Calculated properties

CH2CHCO adsorbed on Co(0001) | rev-vdW-DF2 | minimum bond length from adsorbed-species carbon to surface cobalt: 1.85 angstrom | minimum bond length from adsorbed-species oxygen to surface cobalt: 2.05 angstrom | longest carbon-hydrogen bond length in the adsorbate: 1.14 angstrom | longest C-C bond length in the adsorbate: 1.45 angstrom | C–O bond length in the adsorbate: 1.32 angstrom
CH3N(C)CH2CH2NC on the Al/Co-terminated (110) surface of CoAl | rev-vdW-DF2 | minimum bond length from adsorbed-species carbon to surface cobalt: 1.76 angstrom | minimum bond length from adsorbed-species carbon to surface aluminum: 2.30 angstrom | longest carbon-nitrogen bond length in the adsorbate: 1.46 angstrom | d_C–C of the adsorbed species: 1.54 angstrom
cyclopentadiene adsorbed on Co/Si-terminated CoSi(100) | rev-vdW-DF2 | minimum bond length from adsorbed-species carbon to surface cobalt: 2.01 angstrom | minimum bond length from adsorbed-species carbon to surface silicon: 1.96 angstrom | longest C-C bond length in the adsorbate: 1.55 angstrom